DFT results

| compound | symmetry | case | functional | result |
|---|---|---|---|---|
| Ga3NAs2 | P3m1 | - | DFT (PBE) | density of states within about 0.2 eV of the Fermi energy 0.104 states/eV per atom; Hill shear modulus 34.97 GPa; VRH-averaged elastic modulus E 90.44 GPa; elastic stiffness constant C11 112.4 GPa; elastic stiffness constant C12 58.09 GPa; elastic stiffness constant C13 38.93 GPa |
| PdAg7 | Pmm2 | - | DFT (PBE) | density of states within about 0.2 eV of the Fermi energy 0.288 states/eV per atom |
| Gd3AlB | Pm-3m | on the lattice of Gd3AlC | revPBE | density of states within about 0.2 eV of the Fermi energy 0.906 states/eV per atom; spin polarisation in the vicinity of the Fermi level -63.76 %; highest spin magnetic moment among all atomic sites 7.243 μ_B |
| CaIn2Sn | P4/mmm | on the lattice of CaSnPb2 | AM05 | density of states within about 0.2 eV of the Fermi energy 0.526 states/eV per atom |